First-principles data

[GGA-PBEsol] HfV3O8 in Pmmm (remark: doubtful): max. atomic spin moment ms = 0.879 μB
[r²SCAN] tetragonal perovskite barium titanium oxide, +2% biaxial strain in the (001) plane, other dimensions held: strain-induced change in total energy = 11.90 meV/atom, ⟨σ∥⟩ (tension positive) = 7.270 GPa
[PBE+D3(BJ)] VSnSe₂S₂ in P3m1, no. 156, -3% uniaxial strain along [1-100]: unit-cell parameter a = 3.485 Å, cell length c = 11.66 Å, density ρ = 5.201 g/cm³, average nearest-neighbor distance = 2.494 Å, shortest V nearest-neighbour distance = 2.367 Å, longest V–neighbour distance in the first coordination sphere = 2.568 Å
[r²SCAN] titanium chromium molybdenum nitride (Ti₄CrMoN₆) in C2/m, no. 12: net spin moment = 0.18 Bohr magnetons per atom
[GGA-PBE] Rb2MoCl6 in Fm-3m: density ρ = 2.992 g/cm³, average nearest-neighbor distance = 2.666 Å, unit-cell parameter a = 10.21 Å, average Mo-site bond length (6 nearest neighbors) = 2.396 Å [experiment: a = 9.99 Å (K2PtCl6 type, X-ray powder diffraction)]
[GGA-PBEsol] HfO2 in P42/nmc (remark: doubtful): static dielectric constant ε0 = 61.4 [experiment: HfO2 (phase not stated): static permittivity 25 (gate dielectric)]
[r²SCAN] moissanite-6H (carborundum): unit-cell parameter a = 3.078 Å, cell length c = 15.10 Å, density ρ = 3.225 g/cm³, average nearest-neighbor distance = 1.885 Å [experiment: a = 3.081, c = 15.117 Å (6H), density 3.21 g/cm³ (6H, calculated from cell, X-ray)]
[PBE+D3(BJ)] TaMo₃S₆Se₂ in Imm2, no. 44, -2% uniaxial strain along [100] (remark: doubtful): density of electronic states g(E) within roughly 0.4 eV on either side of the Fermi level = 0.248 states/eV per atom
[r²SCAN] perovskite calcium manganese oxide in Pnma, no. 62, spins alternating (010) planes: density ρ = 4.599 g/cm³, average nearest-neighbor distance = 1.984 Å
[SevenNet-0 (machine-learned potential)] SnCO₄ in P2, no. 3: E_form = -1.18 eV atom⁻¹
[PBE+U] manganese gallium aluminum oxide (Mn₄GaAlO₇) in P6₃/mmc, no. 194: unit-cell parameter a = 3.293 Å, cell length c = 34.42 Å
[GGA-PBE] CrCo2BSb in Cmcm: unit-cell parameter a = 3.065 Å, b = 10.04 Å, cell length c = 8.187 Å
[PW91] ZrSiO₄ (zirconium(IV) silicate) in P2₁, no. 4, on the lattice of ZrTiO4: CBM effective mass = 1.45 m₀
[GGA-PBEsol] Fe-Co-Pd-Ni compound Fe₃CoPdNi in Cm, no. 8, -1.2% uniaxial strain along [001]: net spin moment = 1.73 Bohr magnetons per atom
[r²SCAN+SOC] tantalum niobium carbide (Ta₆NbC₇) in Immm, no. 71 (remark: doubtful: it includes the strain energy of another functional's geometry): E_form = -0.73 eV atom⁻¹
[GGA-PBEsol] rutile vanadium(IV) oxide in P4₂/mnm, no. 136, +2.4% biaxial strain in the (110) plane: (110) out-of-plane strain = -0.893 %
[r²SCAN] Pb3Ti2SnO9 in P4/mmm, at 12 GPa: volume strain εV = -5.565 %
[EAM (force field)] Pd-Ni-Al compound PdNi₉Al₂ in P4/mmm, no. 123, -3% biaxial strain in the (001) plane: strain-induced change in total energy = 10.88 meV/atom, ⟨σ∥⟩ (tension positive) = -5.215 GPa
[RPBE] TaSiC₂ in P3m1, no. 156, P3m1 order with 12% unlike pairs (remark: doubtful: it includes the strain energy of another functional's geometry): E_form = -0.06 eV atom⁻¹
[LDA] MgZnO2 in C2/c: atomic volume = 9.2 Å³/atom
[PBE+D3(BJ)] tungsten molybdenum rhenium sulfide (W₂MoReS₈) in P3m1, no. 156: unit-cell parameter a = 3.149 Å, cell length c = 24.06 Å, density ρ = 7.285 g/cm³, average nearest-neighbor distance = 2.402 Å
[GGA-PBEsol] scandium indium gallium nitride (Sc₄InGaN₆) in C2/m, no. 12: density ρ = 5.555 g/cm³, average nearest-neighbor distance = 2.187 Å, unit-cell parameter a = 5.491 Å, b = 9.427 Å, cell length c = 5.487 Å, conventional-cell β = 109.3 deg
[GGA-PBE] Zr9Cr3ReC in P63/mmc: max. atomic spin moment ms = 0.000 μB
[LDA] In₃P₂As in Pmm2, no. 25 (remark: doubtful: it includes the strain energy of another functional's geometry): E_form = -0.21 eV atom⁻¹
[GGA-PBEsol] AlGaAs2 in P-4m2, -1.6% biaxial strain in the (001) plane (remark: without LO-TO splitting): highest phonon wavenumber at q = 0 (without LO–TO splitting) = 396 cm-1
[LDA] PbO (plumbous oxide), freestanding sheet, +0.5% biaxial strain in its plane: hole effective mass (harmonic mean over directions) = 1.458 m₀
[GFN1-xTB (tight binding)] TiSe₂ (titanium(IV) selenide), freestanding sheet, -2% biaxial strain in its plane: density of electronic states g(E) within roughly 0.2 eV on either side of the Fermi level = 0.572 states/eV per atom, strain-induced change in total energy = 3.792 meV/atom, mean in-plane stress (σxx + σyy)/2 (negative in compression) = -0.811 N/m
[PBE+D3(BJ)] AlB7N8 in Imm2: atomic volume = 9.7 Å³/atom
[GGA-PBE] Li-In-Pb compound Li₂InPb in Fm-3m, no. 225: density ρ = 6.602 g/cm³, average nearest-neighbor distance = 3.016 Å, unit-cell parameter a = 6.966 Å, average In-site bond length (8 nearest neighbors) = 3.016 Å
[GGA-PBEsol] ordered SnS₀.₅Se₀.₅ in R-3m, no. 166, -1% biaxial strain in the (11-20) plane (remark: without LO-TO splitting): highest phonon wavenumber at q = 0 (without LO–TO splitting) = 186 cm-1
[GGA-PBE] ordered MnSe₀.₅Te₀.₅ in P3m1, no. 156, on the lattice of Zn2SeTe: avg. Fermi velocity vF = 1.718 10⁵ m/s, max. atomic spin moment ms = 4.164 μB
[r²SCAN] ZrMo2O8, sheet, +1% biaxial strain in its plane: strain-induced change in total energy = 1.003 meV/atom, mean in-plane stress (σxx + σyy)/2 (negative in compression) = 0.829 N/m